HSE06 on r2SCAN geometries run on InGaZnO4 in the amorphous phase, O atom (bonded to 2 In, 1 Ga and 1 Zn; 3.68 Å from the defect) at interstitial H (charge -1; as H on metal; nearest metals Zn at 1.7 Å, Ga at 1.8 Å, Zn at 2.7 Å, Ga at 2.9 Å and Zn at 3.0 Å) (remark: such values missed their lab check; a learned potential made the glass; usually not the lowest form at this charge) finished: electric quadrupole coupling constant C_Q of the O-17 nucleus = 3.60 MHz